Computed values

- orthorhombic Ba$_2$SrCa$_2$(BO$_3$)$_3$Cl in C222$_1$, no. 20: r2SCAN volume per atom 14.9 A^3/atom
- BiCuNi2O6 in Cmmm: r2SCAN+U+rVV10 volume per atom 10.8 A^3/atom
- cubic yttrium rhodium germanide (Y$_4$Rh$_7$Ge$_6$) in Im$\bar{3}$m, no. 229: revTPSS volume per atom 16.8 A^3/atom
- monoclinic potassium cyanide in C2/m, no. 12: r2SCAN volume per atom 18.2 A^3/atom
- rhombohedral lanthanum gallium oxide (LaGa$_3$O$_6$) in R3, no. 146: r2SCAN volume per atom 13.6 A^3/atom
- LiAgAt2 in P-421m: r2SCAN volume per atom 32.0 A^3/atom
- orthorhombic ruthenium iridium oxide (RuIrO$_5$) in Cmcm, no. 63: r2SCAN+rVV10 volume per atom 11.8 A^3/atom
- orthorhombic MgRu$_5$ intermetallic in Pbcm, no. 57: r2SCAN volume per atom 14.4 A^3/atom
- monoclinic Mn$_3$Si$_8$B$_{48}$ in Pm, no. 6: r2SCAN volume per atom 9.4 A^3/atom
- BaZnPtTe3 in P2/m: r2SCAN volume per atom 30.2 A^3/atom
- Rb5Li5CdMn4Se10 in Cm: r2SCAN+rVV10 volume per atom 25.1 A^3/atom
- rhombohedral bismuth copper indium selenide (BiCuInSe$_4$) in R$\bar{3}$m, no. 166: r2SCAN+rVV10 volume per atom 24.9 A^3/atom
- orthorhombic dithorium triselenide in Pnma, no. 62: r2SCAN volume per atom 26.8 A^3/atom
- monoclinic HoNiPb$_5$ intermetallic in Pm, no. 6: r2SCAN volume per atom 27.4 A^3/atom
- monoclinic Tm$_2$GeTe$_4$ in P2/c, no. 13: r2SCAN+rVV10 volume per atom 31.3 A^3/atom
- hexagonal Be$_3$SiS$_5$ in P6$_3$mc, no. 186: r2SCAN volume per atom 21.9 A^3/atom